Formula & Space group & Case & measured & Functional & Remark & Result \\
\hline
monoclinic Ni2PtCo3 & P2/m & - & - & PBEsol+DMFT & - & long-time d-shell moment in the paramagnet (maximum over sites) 1.131 μ_B; max. d-shell μ_inst 1.721 μ_B; quasiparticle mass enhancement factor m*/mb 2.538 \\
orthorhombic InCuSbO4 & Imma & - & - & r2SCAN+D4 & - & average volume per atom 13 Å3/atom \\
orthorhombic VTaB4 & Pmma & - & - & PBEsol+DMFT & - & long-time d-shell moment in the paramagnet (maximum over sites) 0.274 μ_B; max. d-shell μ_inst 1.809 μ_B; quasiparticle mass enhancement factor m*/mb 1.207 \\
monoclinic TlPtSe & C2/m & - & - & HSE06 hybrid DFT & - & theoretical VBM–CBM gap 0.0 eV \\
tetragonal Sn2HgSe3 & I4/mmm & - & - & PET-OMat-S (machine-learned potential) & - & C44 9.77 GPa; Hill-averaged Poisson ratio 0.334; polycrystalline P-wave velocity 3.117 km/s; isotropic aggregate VS 1.557 km/s; Debye temperature ΘD from the average sound velocity 174.0 K \\
KPrS2 & R-3m & +0.8% biaxial strain in the (0001) plane & - & SevenNet-l3i5 (machine-learned potential) & - & strain energy Es 0.963 meV atom⁻¹; mean in-plane stress σ∥ (positive = tensile) 0.664 GPa \\
CuAg2O & C2/m & - & - & MACE-MPA-0 (machine-learned potential) & - & average volume per atom 14 Å3/atom \\
rhombohedral TiBaP2 & R-3m & lattice fixed to that of BaHfP2 & - & HSE06 hybrid DFT & - & C33 122.7 GPa; C44 44.03 GPa; Hill-averaged Poisson ratio 0.214; polycrystalline P-wave velocity 4.995 km/s; isotropic aggregate VS 3.012 km/s; Debye temperature ΘD from the average sound velocity 341.4 K \\
orthorhombic NiPtFeMn & Pmmm & under an applied pressure of 3 GPa & - & BLYP & - & theoretical VBM–CBM gap 0.0 eV \\
trigonal Li2TeCl6 & P-31m & +4.5% uniaxial deformation along [1-100] & - & SevenNet-l3i5+D3(BJ) (machine-learned potential) & - & average volume per atom 24 Å3/atom \\
hexagonal TiO2 & P63/mmc & - & TiO2 (phase not stated): density = 4.26 g/cm³ (theoretical density) & HSE06 hybrid DFT & - & D_calc 1.843 g cm⁻³; average nearest-neighbor distance 1.801 angstrom; a 5.884 angstrom; unit cell dimension c 9.597 angstrom; ⟨dNN⟩ (Ti site, 4-fold coordination) 1.801 angstrom \\
triclinic C6H6TlIO2 & P-1 & lattice fixed to that of C6H6AlIO2 & - & r2SCAN+D3(BJ) & - & electron effective mass 0.96 m_0 \\
Co4ZnAl3 & P4/mmm & - & - & r2SCAN meta-GGA & - & average volume per atom 11 Å3/atom \\
orthorhombic WO3 & Pbcn & +1.2% uniaxial deformation along [001] & unstrained WO3 (P21/c): electron mass = 0.9 m_e (298 K, approximate value) & HSE06 hybrid DFT & doubtful & electron effective mass 0.40 m_0 \\
hexagonal LaHI2 & P63/mmc & - & - & DFT-LDA & - & theoretical minimum direct band gap 2.785 eV \\
DyHgPb & F-43m & - & - & DFT (PBEsol) & - & average volume per atom 28 Å3/atom \\
HfTi7O16 & P1 & -2% uniaxial strain along [001] & - & PET-MAD-S 1.6 (machine-learned potential) & - & average volume per atom 11 Å3/atom \\
rhombohedral CH6F6N3As & R-3m & lattice fixed to that of CH6F6N3P & - & HSE06+D3 & - & theoretical minimum direct band gap 5.214 eV \\
WAu4 & R-3m & - & - & HSE06 hybrid DFT & - & density of states within about 0.2 eV of the Fermi energy 0.419 states/eV per atom \\
orthorhombic Al4GaAs4Sb & Imm2 & under biaxial strain of +1.5% in the (001) plane, other dimensions fixed & - & LC-ωPBE & doubtful: the k-mesh, or the interpolation on it, may be too coarse & theoretical VBM–CBM gap 7.2 eV \\
γ-InSe & R3m & - & - & rVV10 & - & average volume per atom 31 Å3/atom \\
tetragonal Nb12TiTa2 & I4/m & -1.5% uniaxial deformation along [001] & - & r2SCAN meta-GGA & - & average strain perpendicular to the loading direction 0.559 % \\
cubic PbCd3Se4 & Pm-3m & - & - & HSE06 hybrid DFT & - & formation energy from the elements -0.6 eV per atom \\
rhombohedral HgMn2C & R-3m & - & - & DFT (PBEsol) & - & total magnetic moment per atom 1.1 μ_B/atom \\